Calculated properties

compound & symmetry & theory & remark & result \\
\hline
CoHf2N4 & Fd-3m, No. 227 & DFT (r2SCAN) & - & formation energy -0.82 eV per atom \\
GdIn31O48 & R-3, No. 148 & r2SCANh & - & formation energy -1.91 eV per atom \\
Cs2TlBiO3 (1 1 0) & P213, No. 198 & DFT (r2SCAN) & - & ionization potential 4.01 eV \\
TlSbO3 & P6322, No. 182 & r2SCAN+rVV10 & - & formation energy -1.43 eV per atom \\
CsBiTe2 (1 3 0) & C2/c, No. 15 & r2SCAN+rVV10 & - & surface energy 0.21 J/m² \\
LiUN2 & I41/amd, No. 141 & DFT (r2SCAN) & - & density 8.47 g/cm³; energy above competing phases -55 meV/atom; cohesive energy 5.58 eV/atom \\
Ho2Ni2Cu & Immm, No. 71 & DFT (r2SCAN) & 4f moments left out & net magnetic moment 0.00 μB per atom \\
BaSc2Te4 & Pnma, No. 62 & hybrid DFT (HSE06) & - & calculated band gap 1.10 eV \\